First-principles data

Formula  Space group  Case  Functional  Remark  Result
YPt2Al  P63/mmc  (10-10) surface, 11.2 Å film  LDA  -  workfunction 3.7 eV
manganese(II) selenide  R-3m, #166  neutral selenium vacancy (site 1 of 2), 24-atom cell  HSE06  not the ground state; doubtful: the result may owe much to the strain of another method's geometry  density of states N(E) averaged over approximately E_F ± 0.4 eV 0.271 states/eV per atom; spin polarisation of the electronic states near the Fermi level 30.98 %
K3PdH5  P4/mbm  Ag substituting for K (10-fold site), 1 in 12  r2SCAN  -  ΔE_sub 1.4 eV
W2MoVO8  -  (010) film, about 10 Å thick (on the ordered crystal's own axes), with S for the outermost O  r2SCAN  doubtful  net magnetic moment μ 0.0 μ_B/atom
CoNi7  P-6m2  Cu substituting for Ni (site 1 of 3), 1 in 21  r2SCAN  -  density of states N(E) averaged over approximately E_F ± 0.4 eV 1.257 states/eV per atom; spin polarisation of the electronic states near the Fermi level -77.49 %; total spin moment per cell 20.13 Bohr magnetons; maximum atom-resolved spin moment 2.060 Bohr magnetons
AgZn4  C2/m, #12  -  PBEsol  -  cell volume per atom 15 Å³ per atom
K5Na3O4  Imm2, #44  -  PBEsol  -  excess enthalpy over a mechanical mixture of P42/mnm K2O and P42/mnm Na2O 17.03 meV per atom
Ta2Nb2CrN5  I4mm, #107  (110) surface plane, 6.5 Å film  PBEsol+DMFT  not the ground state  theoretical band gap 0.0 eV